Simulation summary

Calculations on the point defect Cd_Sn⁰ in SnCd2SiO6 (space group R3) (cell size N_atoms = 40) with hybrid DFT (HSE06) yield a mean outward relaxation of the nearest neighbours around the defect of 0.095 Å and a maximum atomic displacement in the host lattice of 0.130 Å. Calculations on the point defect V_In⁰ in GaInHf4 (space group P4/mcc) (cell size N_atoms = 24) with DFT (r2SCAN) yield a mean outward relaxation of the nearest neighbours around the defect of -0.031 Å and a maximum atomic displacement in the host lattice of 0.213 Å. With DFT (r2SCAN), we obtain for a neutral Pd-on-Ni antisite in Pd3NiGe4 (space group Pm) (32-atom cell) a mean outward relaxation of the nearest neighbours around the defect of 0.082 Å and a maximum atomic displacement in the host lattice of 0.097 Å. With DFT (r2SCAN), we obtain for the point defect Mn_Cu⁰ in CuRh9Mn2 (space group P4/mmm) (cell size N_atoms = 48) a mean outward relaxation of the nearest neighbours around the defect of 0.015 Å and a maximum atomic displacement in the host lattice of 0.019 Å.